Calculated properties

Task: estimate the RPBE on rescaled r2SCAN geometries result for an extra O atom in amorphous MoN (in one cell, at the highest saddle of the easiest endless path, with nearby atoms Mo 1.99, Mo 2.11, Mo 2.12, Mo 2.17 Å away, without zero-point energy) (remark: not checked against measurements; a most stable site has a host atom moved to another place, and a lower one may have been missed; an unconverged hop may be higher; for H in metallic glasses such barriers are mostly above the measured ones; a learned potential made the glass).
Answer: activation energy for diffusion 2.17 eV